First-principles data

* amorphous In-Ga mixed oxide with a molar In-to-Ga ratio of 2:1, Ga atom (with a share of the trapped electrons; neighbours O at 1.84, 1.86 and 1.94 Å; nearest metal In at 2.58 Å; 1.94 Å from the defect) at an O vacancy holding one H (charge -1; as H on metal; the missing O was bonded to 2 In and 2 Ga; nearest metals In at 1.9 Å, Ga at 1.9 Å, Ga at 2.1 Å, In at 2.6 Å and Ga at 3.5 Å): DFT (r2SCAN) (remark: not checked against measurements; a learned potential made the glass; metals trap two of the electrons, and in HSE06 such forms are almost never as stable as charge +1; without the cell's charged background, about 0.2 eV higher per unit of positive charge; with the core hole its sign may differ) initial-state ΔBE(Ga 1s) vs. the Ga mean in the defect-free film 0.12 eV, initial-state Ga 1s core-level shift (CLS) from the same atom's binding energy in the pristine structure -0.16 eV